Simulation summary

When the aqueous cleavage of the Hf-O bond of Hf(OH)3-OTi(OH)3 (a cluster model of doped or mixed HfO2) by HF with H3O⁺ (via initial addition of the incoming ligand to the metal, 1 M etchant as a preformed complex, 3 added explicit waters) is calculated with ωB97M-V/SMD//B3LYP-D4 (remark: this method missed its lab check; the change with temperature is unreliable; rough, as its top isn't a saddle; the metal has fewer neighbors than in many solids, so may react far more easily than its film; the metal may hold too few waters; ωB97M-V's barriers on metals are below measured ones; forms with a further bridge, which can be much lower, were left out), the Δ‡G at 80 °C (greatest increase from the reactants or any preceding local minimum) is 75.2 kJ mol⁻¹ and the log10 of the per-bond transition state theory rate in s⁻¹ at 80 °C with 1 M preformed etchant complex is 1.7.
We ran rev-vdW-DF2 on the reaction Ti(CH3CH(CH3)O)2(NH3)* → Ti(CH3CH(CH3)OH)(CH3CH(CH3)O)(NH2)* on N/Ti-terminated TiN(100) (remark: this method puts whole depositions too far uphill) and found that its reaction energy E_rxn, non-interacting separate adsorbates is 0.78 eV.
When the band of the skeletal bend at CH bonded to two C and Hf (mixed with the bend of CH bonded to two C and Hf; skeletal bend at Hf bonded to five C, two N and O; the higher in wavenumber of 2 such; 2 modes per cell) at the reacting site after the step O-H* + HfCp(NMe2)3 → O-Hf(C5H5)(NMe2)2* + HNMe2 on (101)-oriented alpha-cristobalite SiO2 with 4.9 Q3 Si-OH surface sites per nm² (simulation cell of 1.6 nm²) is calculated with rev-vdW-DF2 (remark: such values missed their lab check in r2SCAN+rVV10; the product may have lower forms), the harmonic vibrational frequency (intensity-weighted average) is 836 1/cm.
We ran HSE06 on r²SCAN geometries on a Zn atom (bonded to 4 O; to 5 O without the defect; 3.96 Å from the defect) at an O vacancy (charge 0; the missing O was bonded to 2 In and 1 Ga; nearest metals In at 1.7 Å, In at 1.8 Å, Ga at 2.2 Å, In at 3.6 Å and Zn at 3.8 Å) in amorphous multicomponent oxide with In, Ga and Zn cations in a mole ratio of 10:1:1 (remark: such values missed their lab check; a learned potential made the glass; it may ionize in a larger cell) and found that its zinc-67 quadrupolar coupling C_Q is 31.5 MHz.
When the gas-phase dissociative electron attachment e⁻ + SeH(CF3) → Se(CF3)⁻ + H is calculated with B2GP-PLYP-D3(BJ)//ωB97X-D3(BJ) (remark: not checked against measurements), the thermochemical threshold E_th(0 K) is 0.30 eV.
We ran a mean-field microkinetic model on rev-vdW-DF2 (worse than guessing on published processes) on IrAl thermal ALD (Ir(acac)(CO)2 → Al(CH3)2Cl → H2) on Al/Ir-terminated IrAl(110) (doses: 10 Pa for 2 s then 100 Pa for 10 s then 100 Pa for 10 s, with 5 s purges, acac: acetylacetonate) (remark: this model missed its lab check; growth from the precursor alone may be false; the model has no sink for the precursor's carbon, so any that stays limits growth; some by-products' volatility is assumed; no growth of IrAl; that may be false, as this functional puts deposition too far uphill; not yet steady) and found that its net Al atom uptake per ALD cycle at 300 °C is 0.14 atoms/nm², its net Ir atom uptake per ALD cycle at 300 °C is 0.089 atoms/nm², its net Al atom uptake per ALD cycle at 400 °C is 0.17 atoms/nm² and its net Ir atom uptake per ALD cycle at 400 °C is 0.036 atoms/nm².
We ran PBEsol on HSE06 geometries on the Ga-Ga pair (Ga_Si–Ga_Si) in diamond cubic elemental silicon in Fd-3m (charge -1, spin 1/2, about D3d symmetry, nucleus: Si with 4 Si at 2.35 to 2.36 Å, 7.61 Å from the atom with the most spin, mean of 6 alike) and found that its spin density integrated over the atom's Voronoi cell is 0.008 electrons.
When an O atom (bonded to 3 Ga; 2.92 Å from the defect) at interstitial H (charge +1; as a hydroxyl; nearest metals Ga at 2.5 Å, Ga at 2.5 Å, Ga at 2.7 Å, Ga at 2.7 Å and Ga at 2.8 Å) in amorphous multicomponent oxide with In, Ga and Zn cations in a mole ratio of 1:4:1 is calculated with DFT (r2SCAN) (remark: such values missed their lab check; a learned potential made the glass), the ¹⁷O quadrupole coupling C_Q (eQV_zz/h) is 5.82 MHz and the quadrupolar asymmetry is 0.24.
When the model's 3 O atoms bonded to one Al, one Ga and one Zn in the amorphous InGaZnO4 in a stack of amorphous Al2O3 on amorphous InGaZnO4 is calculated with PBEsol on HSE06 geometries (remark: atoms' shifts narrowly missed their lab check; one small model of the interface), the mean initial-state O 1s core-level shift (CLS), referenced to the average BE inside the a-InGaZnO4 is -0.39 eV, the minimum initial-state O 1s core-level shift relative to the mean line inside the amorphous InGaZnO4 is -0.70 eV and the maximum initial-state O 1s XPS chemical shift, measured from the mean peak position inside the amorphous InGaZnO4 is -0.16 eV.
We ran optB88-vdW//rev-vdW-DF2 on the reaction Ru(Me-amd)2(CO)2* + O* → Ru(CH3NC(CH3)NCH2)(Me-amd)(CO)2* + OH* on Ru(10-11) (Me-amd: N,N'-dimethylacetamidinate) (remark: this method puts whole depositions too far uphill) and found that its reaction energy E_rxn, non-interacting separate adsorbates is 0.14 eV.
We ran r²SCAN+rVV10 on a C atom (bonded to H and 2 C; one of 4 alike) of intact adsorbed MgCp2 on OH-terminated amorphous HfO2 (6.7 OH nm⁻²) (surface coverage 0.84 nm⁻²) (remark: one small patch, and a learned potential made the glass; partly dissociated, with a bond stretched by over 18%) and found that its length of the C–H bond is 1.08 Å, its d_min(C–C) is 1.40 Å, its largest bond length d(C–C) is 1.42 Å and its height z (z = 0 at the top heavy atom of the adsorbate-free surface) is 1.5 Å.
We ran PBE0-D3(BJ)/SMD//B3LYP-D4 on Si–H bond scission by OH⁻(aq) in the SiGe model cluster SiH2(GeH3)–H (3 additional explicit water molecules, 1 M etchant, associative mechanism) (remark: this method missed its lab check) and found that its Gibbs free energy of association of the separated reactants into the reactant complex at 25 °C is 29.6 kJ mol⁻¹, its relative Gibbs energy of TS1 (Si-O formation, 25 °C, separated reactants taken as zero) is 55.6 kJ mol⁻¹, its ΔG of the first intermediate (adduct) vs. separated reactants at 25 °C is 25.9 kJ mol⁻¹, its Gibbs energy of the Si–H cleavage transition state (TS2) at 25 °C measured from the reactants at infinite separation is 66.3 kJ mol⁻¹, its G(INT2) − G(separated reactants) at 25 °C (bond broken, new group on the center) is 51.5 kJ mol⁻¹ and its Gibbs free energy of the product complex relative to the separated reactants at 25 °C is -53.2 kJ mol⁻¹.
When an O atom (bonded to 2 In, 1 Ga and 1 Zn; 2.88 Å from the defect) at an O vacancy (charge 0; the missing O was bonded to 2 In and 1 Ga; nearest metals Ga at 1.6 Å, In at 1.8 Å, In at 2.4 Å, Ga at 3.3 Å and Zn at 3.4 Å) in InGaZnO4 (amorphous, quench rate = 3 K/ps) is calculated with LAK on r²SCAN geometries (remark: such values missed their lab check; a learned potential made the glass), the ¹⁷O quadrupole coupling C_Q (eQV_zz/h) is -2.34 MHz.
When *COOH → *CO + *OH on the Si-terminated (112) facet of tetragonal-phase WSi2 is calculated with optB88-vdW//rev-vdW-DF2 (remark: the same calculation in rev-vdW-DF2 missed its lab check), the activation energy (E_a) relative to the adsorbed reactant state is 0.73 eV.
We ran RPBE on interfacial O in the Cu(111)/Ta-TaN(0001) coincidence interface (Ta-terminated TaN, WC structure type) (Γ = 1/0.66 atoms/nm², 4:3 interface supercell, twisted by 30°, TaN lattice strained -0.6% and -0.6%) (remark: the same calculation in r2SCAN missed its lab check; an idealized interface, with no sites tried inside the TaN; the conductor would break within itself first) and found that its Rice-Wang strengthening energy per solute atom (positive = strengthening, negative = embrittling), solute remaining on the Cu surface is 0.88 eV.
When vacancy-assisted Rh migration in orthorhombic titanium disilicide in Fddd (replacing titanium, with a titanium-site vacancy as its partner, axes labelled in order of increasing length a, b, c) is calculated with RPBE on r²SCAN geometries (remark: not checked against measurements; an upper bound; activation energies built on it missed their lab check), the diffusion barrier along [1-10] is 3.79 eV, the upper bound on E_m for in-plane migration in (001) is 3.99 eV, the upper bound on the migration barrier for three-dimensional diffusion is 4.02 eV and the highest saddle-point energy for solute jumps, relative to the most stable solute–vacancy pair is 3.50 eV.